Simulation summary

With PBE, we obtain for Al<sub>2</sub>CuAgS<sub>4</sub> (I-4) an incompressibility of 72 GPa.
With PBEsol, we obtain for MoHfN<sub>2</sub> (P-6m2) an incompressibility of 259 GPa.
With MACE-MPA-0 (machine-learned potential), we obtain for CuAuRb<sub>6</sub>O<sub>2</sub> (P-6m2) an incompressibility of 10 GPa.
Calculations on PtInSn (P4/mmm) with PET-OMat-S (machine-learned potential) yield an incompressibility of 88 GPa.
Calculations on Ti<sub>2</sub>NiCoO<sub>6</sub> (R3) with MACE-MPA-0 (machine-learned potential) yield an incompressibility of 179 GPa.
Calculations on MgCaNF (I-4m2) with PET-MAD-S 1.6 (machine-learned potential) yield an incompressibility of 88 GPa.
Calculations on Pt<sub>3</sub>Mn (Pm-3m) (lattice parameters set to MnCo<sub>3</sub> values) with SevenNet-0 (machine-learned potential) yield an incompressibility of 316 GPa.
Calculations on cubic barium zirconium oxide (Pm-3m) (initially P4mm) with PBEsol yield an incompressibility of 163 GPa.